We ran r2SCAN+rVV10 on rhombohedral Ca2NiSi (R3m) and found that its bulk modulus B0 is 34 GPa.